Calculated properties

Calculations on LaKCsFrI6 (F-43m) with PBEsol (remark: doubtful) yield a hole mass (harmonic mean over directions) of 1.304 m_e.
With vdW-DF-C09, we obtain for BaSrCdMoO6 (F-43m) (remark: doubtful) a hole mass (harmonic mean over directions) of 0.653 m_e.
With PBEsol, we obtain for BeMgSi2As4 (I-4) a hole mass (harmonic mean over directions) of 0.252 m_e, a shear modulus (Hill average) of 38.40 GPa, a Young's modulus (Hill average) of 97.64 GPa, an elastic constant C11 of 106.8 GPa and an elastic constant C12 of 51.15 GPa.
Calculations on ZrNa2F6 (P-62m) with PBEsol (remark: doubtful) yield a hole mass (harmonic mean over directions) of 5.302 m_e.